Computed values

r²SCAN gives La-substituted polar orthorhombic ZrO₂ with La on 6.25% of cation sites and 1.56% of the O sites vacant to compensate it (stress-free, one quasi-random Zr30La2O63 cell, single domain, axis 1 the long one and 3 along the polarization as counted from fluorite) (remark: not checked against measurements) a d33 of -2.0 pm/V, a d31 of -4.1 pm/V, a d32 of -3.3 pm/V, a d15 of -5.3 pm/V, a d24 of 8.4 pm/V and a film piezoelectric modulus d33,f under substrate clamping, along c of -4.28 pm/V.
HSE predicts that wurtzite GaN with Yb on 33.3% of the cation sites (stress-free, one quasi-random Ga32Yb16N48 cell, single domain) (remark: the same calculation in r2SCAN+rVV10 missed its lab check) has a d33 of 14.5 pm/V, a d31 of -5.9 pm/V, a d15 of -4.0 pm/V and a film piezoelectric modulus d33,f under substrate clamping, along c of 8.14 pm/V.
LDA gives Ba/Ta co-substituted Pca2₁ Hf₀.₅Zr₀.₅O₂ (Ba on 6.25% of cation sites, Ta on 12.5% of cation sites) (stress-free, one quasi-random Hf13Zr13Ta4Ba2O64 cell, single domain, axis 1 the long one and 3 along the polarization as counted from fluorite) (remark: not checked against measurements) a d33 of -2.4 pm/V, a d31 of -2.1 pm/V, a d32 of -3.7 pm/V, a d15 of -2.3 pm/V, a d24 of 7.5 pm/V and a film piezoelectric modulus d33,f under substrate clamping, along c of -4.47 pm/V.
r²SCAN predicts that Pca2₁ ZrO₂ (stress-free, single domain, axis 1 the long one and 3 along the polarization as counted from fluorite) (remark: not checked against measurements) has a d33 of -1.9 pm/V, a d31 of -3.8 pm/V, a d32 of -3.0 pm/V, a d15 of -3.6 pm/V, a d24 of 8.5 pm/V and a film piezoelectric modulus d33,f under substrate clamping, along c of -3.90 pm/V.
r²SCAN predicts that Pca2_1 ZrO₂:(Al,Y) with 6.25% Al and 6.25% Y on the cation sublattice and 3.12% charge-compensating V_O on the O sublattice (stress-free, one quasi-random Zr28Al2Y2O62 cell, single domain, axis 1 the long one and 3 along the polarization as counted from fluorite) (remark: not checked against measurements; a more distorted form of the stress-free polar phase is lower) has a d33 of -3.5 pm/V, a d31 of -4.9 pm/V, a d32 of -1.8 pm/V, a d15 of -5.5 pm/V, a d24 of 10.9 pm/V and a film piezoelectric modulus d33,f under substrate clamping, along c of -5.29 pm/V.
GGA-PBEsol gives wurtzite-structure GaN with 6.25% cation-site occupancy by germanium and 2.08% charge-compensating metal-site vacancies (stress-free, one quasi-random Ga44Ge3N48 cell, single domain) (remark: the same calculation in r2SCAN+rVV10 missed its lab check) a d33 of 2.8 pm/V, a d31 of -1.5 pm/V, a d15 of -3.4 pm/V and a film piezoelectric modulus d33,f under substrate clamping, along c of 2.11 pm/V.
LDA predicts that wurtzite Al₀.₆₇Sc₀.₃₃N with 8.33% Zn and 8.33% Si on the cation sublattice (stress-free, one quasi-random Al24Sc16Si4Zn4N48 cell, single domain) (remark: the same calculation in r2SCAN+rVV10 missed its lab check) has a d33 of 34.1 pm/V, a d31 of -12.2 pm/V, a d15 of -3.2 pm/V and a film piezoelectric modulus d33,f under substrate clamping, along c of 15.75 pm/V.
r²SCAN+rVV10 gives polar orthorhombic (Pca21) ZrO2 with Cr on 18.8% of the cation sites and compensating vacancies on 4.69% of the O sites (stress-free, one quasi-random Zr26Cr6O61 cell, single domain, axis 1 the long one and 3 along the polarization as counted from fluorite) (remark: not checked against measurements; the polar phase is strongly distorted) a d33 of -6.6 pm/V, a d31 of 2.4 pm/V, a d32 of -2.4 pm/V, a d15 of -0.6 pm/V, a d24 of 7.7 pm/V and a film piezoelectric modulus d33,f under substrate clamping, along c of -6.52 pm/V.
GGA-PBEsol predicts that Sc/Nb co-substituted Pca2₁ Hf₀.₅Zr₀.₅O₂ (Sc on 12.5% of cation sites, Nb on 12.5% of cation sites) (stress-free, one quasi-random Hf12Zr12Sc4Nb4O64 cell, single domain, axis 1 the long one and 3 along the polarization as counted from fluorite) (remark: not checked against measurements) has a d33 of -2.0 pm/V, a d31 of -4.3 pm/V, a d32 of -2.6 pm/V, a d15 of -4.4 pm/V, a d24 of 9.1 pm/V and a film piezoelectric modulus d33,f under substrate clamping, along c of -4.07 pm/V.
LDA predicts that wurtzite AlN with 16.7% Ga and 16.7% Lu on the cation sublattice (stress-free, one quasi-random Al32Ga8Lu8N48 cell, single domain) (remark: the same calculation in r2SCAN+rVV10 missed its lab check) has a d33 of 9.8 pm/V, a d31 of -4.0 pm/V, a d15 of -3.8 pm/V and a film piezoelectric modulus d33,f under substrate clamping, along c of 6.30 pm/V.
HSE predicts that polar orthorhombic (Pca2_1) HfO₂, Sn on 3.12% of cation sites, uncompensated O vacancies on 1.56% of O sites (stress-free, one quasi-random Hf31SnO63 cell, single domain, axis 1 the long one and 3 along the polarization as counted from fluorite) (remark: not checked against measurements) has a d33 of -1.3 pm/V, a d31 of -4.2 pm/V, a d32 of -1.9 pm/V, a d15 of -4.2 pm/V, a d24 of 5.7 pm/V and a film piezoelectric modulus d33,f under substrate clamping, along c of -2.98 pm/V.
r²SCAN+rVV10 predicts that polar orthorhombic (Pca21) HfO₂ with Gd on 3.12% of the cation sites and F on 1.56% of the anion sites (stress-free, one quasi-random Hf31GdO63F cell, single domain, axis 1 the long one and 3 along the polarization as counted from fluorite) (remark: not checked against measurements) has a d33 of -2.2 pm/V, a d31 of -2.5 pm/V, a d32 of -1.8 pm/V, a d15 of -2.4 pm/V, a d24 of 6.6 pm/V and a film piezoelectric modulus d33,f under substrate clamping, along c of -3.54 pm/V.
r²SCAN predicts that polar orthorhombic (Pca21) Hf₀.₅Zr₀.₅O₂ with Y on 3.12% of the cation sites and H on 1.56% of the anion sites (stress-free, one quasi-random Zr16Hf15YO63H cell, single domain, axis 1 the long one and 3 along the polarization as counted from fluorite) (remark: not checked against measurements) has a d33 of -1.7 pm/V, a d31 of -3.5 pm/V, a d32 of -2.3 pm/V, a d15 of -3.2 pm/V, a d24 of 7.4 pm/V and a film piezoelectric modulus d33,f under substrate clamping, along c of -3.44 pm/V.
LDA gives wurtzite AlN in which Mg replaces 18.8% of the cations and 6.25% of the N sites are left vacant for charge compensation (stress-free, one quasi-random Al39Mg9N45 cell, single domain) (remark: the same calculation in r2SCAN+rVV10 missed its lab check) a d33 of 12.9 pm/V, a d31 of -4.6 pm/V, a d15 of -3.9 pm/V and a film piezoelectric modulus d33,f under substrate clamping, along c of 8.80 pm/V.
r²SCAN predicts that wurtzite Al₀.₇₅Sc₀.₂₅N with 12.5% In on the cation sublattice (stress-free, one quasi-random Al30Sc12In6N48 cell, single domain) (remark: the same calculation in r2SCAN+rVV10 missed its lab check) has a d33 of 12.9 pm/V, a d31 of -5.0 pm/V, a d15 of -3.1 pm/V and a film piezoelectric modulus d33,f under substrate clamping, along c of 7.90 pm/V.
LDA predicts that polar orthorhombic (Pca21) ZrO2 with Ge on 6.25% of the cation sites (stress-free, one quasi-random Zr30Ge2O64 cell, single domain, axis 1 the long one and 3 along the polarization as counted from fluorite) (remark: not checked against measurements) has a d33 of -3.2 pm/V, a d31 of -2.5 pm/V, a d32 of -3.1 pm/V, a d15 of -3.5 pm/V, a d24 of 13.3 pm/V and a film piezoelectric modulus d33,f under substrate clamping, along c of -5.09 pm/V.
GGA-PBEsol gives wurtzite AlN with 8.33% Mg and 8.33% Ge on the cation sublattice (stress-free, one quasi-random Al40Mg4Ge4N48 cell, single domain) (remark: the same calculation in r2SCAN+rVV10 missed its lab check) a d33 of 6.2 pm/V, a d31 of -2.6 pm/V, a d15 of -3.4 pm/V and a film piezoelectric modulus d33,f under substrate clamping, along c of 4.61 pm/V.
LDA gives polar orthorhombic (Pca21) Hf0.5Zr0.5O2 with Ga on 3.12% of the cation sites and Ta on 3.12% of the cation sites (stress-free, one quasi-random Hf15Zr15GaTaO64 cell, single domain, axis 1 the long one and 3 along the polarization as counted from fluorite) (remark: not checked against measurements) a d33 of -2.9 pm/V, a d31 of -2.1 pm/V, a d32 of -2.3 pm/V, a d15 of -2.4 pm/V, a d24 of 8.8 pm/V and a film piezoelectric modulus d33,f under substrate clamping, along c of -4.37 pm/V.
HSE gives wurtzite-structure Zn₀.₆₇Mg₀.₃₃O with 4.17% cation-site occupancy by cerium and 4.17% charge-compensating metal-site vacancies (stress-free, one quasi-random Zn28Mg16Ce2O48 cell, single domain) (remark: the same calculation in r2SCAN+rVV10 missed its lab check) a d33 of 17.5 pm/V, a d31 of -6.9 pm/V, a d15 of -7.2 pm/V and a film piezoelectric modulus d33,f under substrate clamping, along c of 9.46 pm/V.
r²SCAN+rVV10 predicts that Sc-substituted polar orthorhombic Hf₀.₂₅Zr₀.₇₅O₂ with Sc on 6.25% of cation sites and 1.56% of the O sites vacant to compensate it (stress-free, one quasi-random Zr23Hf7Sc2O63 cell, single domain, axis 1 the long one and 3 along the polarization as counted from fluorite) (remark: not checked against measurements) has a d33 of -2.1 pm/V, a d31 of -1.9 pm/V, a d32 of -2.8 pm/V, a d15 of -2.4 pm/V, a d24 of 8.2 pm/V and a film piezoelectric modulus d33,f under substrate clamping, along c of -3.58 pm/V.
GGA-PBEsol gives ZrO₂ (Pca2₁) doped with Sn at 25% of the cation sublattice (stress-free, one quasi-random Zr24Sn8O64 cell, single domain, axis 1 the long one and 3 along the polarization as counted from fluorite) (remark: not checked against measurements; uncertain, as one strain is very soft) a d33 of -8.2 pm/V, a d31 of -28.2 pm/V, a d32 of -0.9 pm/V, a d15 of -15.0 pm/V and a d24 of 3.8 pm/V.
r²SCAN predicts that wurtzite AlN with 6.25% Zn and 2.08% Mo on the cation sublattice (stress-free, one quasi-random Al44Zn3MoN48 cell, single domain) (remark: the same calculation in r2SCAN+rVV10 missed its lab check) has a d33 of 5.6 pm/V, a d31 of -2.2 pm/V, a d15 of -2.5 pm/V and a film piezoelectric modulus d33,f under substrate clamping, along c of 4.23 pm/V.
HSE gives Hf₀.₅Zr₀.₅O₂ (Pca2₁) doped with Ce at 18.8% of the cation sublattice (stress-free, one quasi-random Hf13Zr13Ce6O64 cell, single domain, axis 1 the long one and 3 along the polarization as counted from fluorite) (remark: not checked against measurements) a d33 of -1.5 pm/V, a d31 of -3.4 pm/V, a d32 of -1.9 pm/V, a d15 of -3.1 pm/V, a d24 of 7.5 pm/V and a film piezoelectric modulus d33,f under substrate clamping, along c of -3.09 pm/V.
LDA predicts that cation-substituted wurtzite AlN with 25 Mg and 25 Hf atoms per 100 cation sites and all dopants in every other cation layer perpendicular to the c axis (stress-free, Al24Mg12Hf12N48 cell, single domain) (remark: the same calculation in r2SCAN+rVV10 missed its lab check) has a d33 of 25.9 pm/V, a d31 of -9.6 pm/V, a d15 of -4.9 pm/V and a film piezoelectric modulus d33,f under substrate clamping, along c of 12.71 pm/V.
LDA gives Ba-substituted polar orthorhombic HfO₂ with Ba on 9.38% of cation sites and 4.69% of the O sites vacant to compensate it (stress-free, one quasi-random Hf29Ba3O61 cell, single domain, axis 1 the long one and 3 along the polarization as counted from fluorite) (remark: not checked against measurements; a more distorted form of the stress-free polar phase is lower) a d33 of -3.8 pm/V, a d31 of -1.2 pm/V, a d32 of -3.4 pm/V, a d15 of -1.6 pm/V, a d24 of 4.9 pm/V and a film piezoelectric modulus d33,f under substrate clamping, along c of -5.38 pm/V.
HSE predicts that wurtzite ZnO with Mg on 25% of the cation sites, with the dopants confined to every second basal plane (stress-free, Zn36Mg12O48 cell, single domain) (remark: the same calculation in r2SCAN+rVV10 missed its lab check) has a d33 of 11.5 pm/V, a d31 of -5.3 pm/V, a d15 of -9.4 pm/V and a film piezoelectric modulus d33,f under substrate clamping, along c of 6.26 pm/V.
GGA-PBEsol predicts that wurtzite Zn₀.₆₇Mg₀.₃₃O with 8.33% Be on the cation sublattice (stress-free, one quasi-random Zn28Mg16Be4O48 cell, single domain) (remark: the same calculation in r2SCAN+rVV10 missed its lab check) has a d33 of 14.1 pm/V, a d31 of -6.5 pm/V, a d15 of -9.9 pm/V and a film piezoelectric modulus d33,f under substrate clamping, along c of 7.20 pm/V.
r²SCAN gives w-AlN:(Hf,C) with Hf substituting 8.33% of cations and C substituting 8.33% of anions (stress-free, one quasi-random Al44Hf4C4N44 cell, single domain) (remark: the same calculation in r2SCAN+rVV10 missed its lab check) a d33 of 8.2 pm/V, a d31 of -3.0 pm/V, a d15 of -1.8 pm/V and a film piezoelectric modulus d33,f under substrate clamping, along c of 6.32 pm/V.
GGA-PBEsol gives wurtzite GaN with 12.5% Ca and 12.5% Ti on the cation sublattice (stress-free, one quasi-random Ga36Ca6Ti6N48 cell, single domain) (remark: the same calculation in r2SCAN+rVV10 missed its lab check) a d33 of 6.6 pm/V, a d31 of -2.7 pm/V, a d15 of -3.7 pm/V and a film piezoelectric modulus d33,f under substrate clamping, along c of 4.40 pm/V.
GGA-PBEsol gives wurtzite Zn0.67Mg0.33O with Ca on 4.17% of the cation sites (stress-free, one quasi-random Zn30Mg16Ca2O48 cell, single domain) (remark: the same calculation in r2SCAN+rVV10 missed its lab check) a d33 of 18.0 pm/V, a d31 of -8.1 pm/V, a d15 of -11.4 pm/V and a film piezoelectric modulus d33,f under substrate clamping, along c of 8.52 pm/V.
r²SCAN+rVV10 predicts that wurtzite AlN with 12.5% Ga and 12.5% La on the cation sublattice (stress-free, one quasi-random Al36Ga6La6N48 cell, single domain) (remark: this method missed its lab check) has a d33 of 6.7 pm/V, a d31 of -2.9 pm/V, a d15 of -6.7 pm/V and a film piezoelectric modulus d33,f under substrate clamping, along c of 4.77 pm/V.
r²SCAN predicts that wurtzite AlN with 16.7% B and 16.7% Lu on the cation sublattice (stress-free, one quasi-random Al32B8Lu8N48 cell, single domain) (remark: the same calculation in r2SCAN+rVV10 missed its lab check) has a d33 of 9.2 pm/V, a d31 of -3.8 pm/V, a d15 of -2.0 pm/V and a film piezoelectric modulus d33,f under substrate clamping, along c of 5.97 pm/V.